Simulation summary

[r2SCAN meta-GGA] Ba2 Ni1 Zn1 (No. 160), (11-20) surface, 4.3 Å slab: surface energy γ = 0.43 J/m2
[B3PW91] Pb4 Sn1 Te6 Zn1 (No. 1), neutral Sn-on-Pb antisite (Sn_Pb) (site 4 of 4), supercell size: 36 atoms: theoretical largest E_g near the Fermi energy = 1.125 eV, theoretical HOMO-LUMO energy gap ΔE_HL = 1.125 eV
[r2SCAN meta-GGA] La5 Mg4 Sr1 (No. 123), neutral Mg monovacancy (V_Mg) (site 1 of 2), supercell size: 40 atoms: average displacement of first-nearest-neighbor atoms away from the defect site = -0.145 Å, greatest distance moved by any host atom = 0.208 Å
[r2SCAN meta-GGA] K1 S1 Sc1 Te1 (No. 12) (remark: doubtful: the cells may differ in a second way, such as a distortion that only some of them made, so their differences needn't come from the stated change): bulk modulus = 34 GPa
[r2SCAN meta-GGA] Mn2Ni4Zn3 (C2/m), (001) surface, 14.7 Å film: workfunction = 4.25 eV
[vdW-DF-cx] Ca1 Mg1 Sb2 (No. 59), (100) surface, 6.5 Å slab (remark: doubtful: it includes the strain energy of another functional's geometry): surface energy γ = 0.99 J/m2
[HISS] Ga5 Rh1 Zr3 (No. 189), (10-10) surface, 17.2 Å slab: theoretical energy band gap = 0.00 eV
[r2SCAN meta-GGA] SrCu (R-3m): unit cell dimension a = 4.301 Å, c = 23.41 Å, volumetric mass density = 4.016 g cm⁻³, mean nearest-neighbor separation = 2.831 Å, smallest interatomic separation = 2.483 Å
[EAM (force field)] MgPtPdAl (F-43m), (110) surface, 4.4 Å film: surface energy γ = 0.85 J/m2
[DFT (PBEsol)] FeAlO4 (I41md) (remark: not the ground state): max. atomic spin moment m_s = 2.002 μB
[r2SCAN meta-GGA] Al1 Pd4 (No. 198), (001) surface, 13.2 Å slab: density of states N(E) averaged over approximately E_F ± 0.2 eV = 0.494 states/eV per atom
[HSE06 hybrid DFT] Mg2 O3 Zn1 (No. 36), (110) surface, 9.8 Å slab: surface energy γ = 1.25 J/m2
[SevenNet-l3i5 (machine-learned potential)] Ge1 Mg2 O6 Sn3 (No. 8): E_f = -1.59 eV atom⁻¹
[DFT-LDA] Ag2 Co1 Ru1 (No. 164), Mg-for-Ag substitution (Mg_Ag) (next to 9 Ag and 3 Ru), doped with 25% magnesium: density of states N(E) averaged over approximately E_F ± 0.4 eV = 1.025 states/eV per atom, spin polarization ratio near the Fermi energy = -23.09 %, M_tot per cell = 3.146 μB, max. atomic spin moment m_s = 1.743 μB
[PET-MAD-S 1.6 (machine-learned potential)] Ge1 Si2 Sn1 (No. 160), Bi-for-Sn substitution (Bi_Sn) (site 1 of 2), site fraction 1/8: substitution energy E_sub = 0.87 eV
[r2SCAN meta-GGA] RbNiInCl6 (P312), (11-20) surface, 12.7 Å film: net magnetization = 0.22 μB per atom
[r2SCAN meta-GGA] Ge1 Ta1 V1 (No. 62): volume per atom = 15.1 Å^3/atom
[r2SCAN+rVV10] Cd1 S7 Se1 Zn7 (No. 6), neutral S monovacancy (V_S) (site 4 of 7), 32-atom supercell, referenced to the pure elements: formation energy E_f = 4.11 eV
[HSE06 hybrid DFT] Al4 Cd1 S1 Sb4 (No. 160): volume per atom = 28.6 Å^3/atom
[DFT (PBEsol)] Ca1 Cu9 Sc2 (No. 12), neutral Cu-on-Sc antisite (Cu_Sc), supercell size: 36 atoms (remark: doubtful: the k-mesh, or the interpolation on it, may be too coarse): density of states N(E) averaged over approximately E_F ± 0.4 eV = 0.566 states/eV per atom
[HSE06 hybrid DFT] Al1 Ga2 In2 Sb5 (No. 119): volume per atom = 31.4 Å^3/atom
[rVV10] O8 Rb1 (No. 123): density of states N(E) averaged over approximately E_F ± 0.4 eV = 0.442 states/eV per atom
[DFT (PBEsol)] GaAl2BP4 (P3m1), (11-20) surface, 3.7 Å film: electron affinity (EA) = 4.01 eV
[MS1] Cu1 Sc1 Se2 (No. 10) (remark: doubtful: it includes the strain energy of another functional's geometry): E_f = -1.14 eV atom⁻¹